Simulation summary

Task: estimate the PET-MAD-S 1.6 (machine-learned potential) result for Hf4TaN4 (hafnium tantalum nitride) [I4/m, No. 87] (remark: without LO-TO splitting).
Answer: highest zone-center phonon frequency 548 cm⁻¹

Task: estimate the HSE06 result for SrBi2S4 (strontium bismuth sulfide) [Cmcm, No. 63].
Answer: calculated smallest direct gap 1.600 eV and median energy of the optical transitions 4.082 eV

Q: What does HSE06 give for Ac2Sc4O8IBr [I4/mmm, No. 139]?
A: The calculated band gap is 3.10 eV.

Q: What does PET-OMAD-S (machine-learned potential) give for YZnGa2 [P4/nmm]?
A: The elastic constant C11 is 107.6 GPa, the elastic constant C12 is 57.87 GPa, the elastic constant C13 is 56.69 GPa, the elastic constant C33 is 57.17 GPa and the elastic constant C44 is -50.74 GPa.

Q: What does rVV10 give for C6F8O4 [P-1, No. 2] (under 3 GPa)?
A: The volume is 10.3 Å³ per atom.

Task: estimate the r²SCAN result for TiRuO4 (titanium ruthenium oxide) [C2/m, No. 12].
Answer: density of states within about 0.4 eV of the Fermi level 0.249 states/eV per atom, spin polarisation near the Fermi level -92.41 % and largest spin moment on one atom 1.421 μB

Q: What does AM05+SOC give for intermetallic CrRuFe2 [P4/mmm, No. 123] (remark: doubtful)?
A: The net magnetic moment is 0.39 μB per atom.

Q: What does MACE-MPA-0 (machine-learned potential) give for intermetallic Fe2PtNi9 [Cmmm, No. 65] (+3% strain along [001], no Poisson relaxation)?
A: The energy relative to the unstrained cell is 8.640 meV/atom and the uniaxial stress, positive in tension is 7.935 GPa.

Q: What does r²SCAN+rVV10 give for AlBN2 [Pmm2, No. 25] (under 6 GPa)?
A: The hole mass (harmonic mean over directions) is 1.188 m_e.

Q: What does HSEsol give for C8H9NSe [P-1, No. 2] (biaxially strained by -0.75% in the (001) plane)?
A: The mean electron effective mass is 1.50 electron masses.

Task: estimate the r²SCAN result for TiV2Mo [Fm-3m].
Answer: lattice constant a 6.160 Å, density 6.983 g/cm³ and mean distance to the nearest neighbour 2.667 Å

Task: estimate the HSE06 result for In4C2SSe [I-4, No. 82].
Answer: calculated band gap 1.31 eV

Q: What does SevenNet-l3i5 (machine-learned potential) give for intermetallic Y2PtZn [P4/mmm, No. 123]?
A: The shear modulus (Hill average) is 22.27 GPa, the Young's modulus (Hill average) is 61.31 GPa, the elastic constant C11 is 115.0 GPa, the elastic constant C12 is 71.42 GPa, the elastic constant C13 is 68.42 GPa and the elastic constant C33 is 100.2 GPa.

Q: What does MACE-MPA-0 (machine-learned potential) give for InCuFe2S4 (indium copper iron sulfide) [I-42m, No. 121]?
A: The bulk modulus is 57 GPa.

Q: What does TM give for Cu3Si [Fm-3m]?
A: The density of states within about 0.2 eV of the Fermi level is 0.223 states/eV per atom and the mean Fermi velocity is 10.84 10⁵ m/s.

Q: What does PET-MAD-S 1.6 (machine-learned potential) give for InAl5P2Sb4 [Cm, No. 8]?
A: The bulk modulus is 57 GPa.